DFT results

HSE06 run on intermetallic IrCo5 in P-62m, (10-10) facet, 3.8-Å-thick slab finished: theoretical band gap Eg = 0.00 eV
r2SCAN+rVV10 run on intermetallic Sc4AgZn in P4/mmm, (110) facet, 4.6-Å-thick slab finished: theoretical band gap Eg = 0.00 eV
HSE06 run on intermetallic ZrCd3 in Pm-3m, (111) facet, 15.0-Å-thick slab finished: theoretical band gap Eg = 0.00 eV
HSE06 run on rock-salt InSe, (001) facet, 14.5-Å-thick slab finished: theoretical band gap Eg = 0.00 eV; vs observed: bulk InSe (phase not stated): band gap = 1.23 eV (single crystal, 298 K, indirect)
HISS run on Ga2Al3Sb5 in I-4m2 finished: theoretical band gap Eg = 1.69 eV
HSE06 run on intermetallic FePd3Ni2 in P2/m (remark: doubtful: it relaxed to a cell whose proportions differ from the given one's by over 8%) finished: theoretical band gap Eg = 0.00 eV
HSE06 run on intermetallic ZrCu3 in P6_3/mmc, (0001) facet, 6.3-Å-thick slab finished: theoretical band gap Eg = 0.00 eV
HSE06 run on Cd4S4SeZn in Imm2 finished: theoretical band gap Eg = 1.98 eV
r²SCAN run on silver zinc fluoride (Ag3Zn2F8) in C2/m finished: theoretical band gap Eg = 0.00 eV
PBEsol+DMFT run on FeRh2Al3 in P4/mmm, (110) surface, 6.2 Å film finished: theoretical band gap Eg = 0.00 eV
HSE12s run on intermetallic Sr2Au3Al in Pmm2 finished: theoretical band gap Eg = 0.00 eV
sX-LDA run on RhSbS in P213, (001) surface, 6.0 Å film finished: theoretical band gap Eg = 0.73 eV
r²SCAN run on AuAgIn in P4/nmm finished: theoretical band gap Eg = 0.00 eV
PBEsol run on Pd8CuSi2 in Immm, (001) surface, 5.7 Å film finished: theoretical band gap Eg = 0.00 eV
r2SCAN+rVV10 run on CN4VZr4 in I4mm finished: theoretical band gap Eg = 0.00 eV
HSE06 run on Ag3AsS4 in I-42m, (100) facet, 8.4-Å-thick slab finished: theoretical band gap Eg = 2.03 eV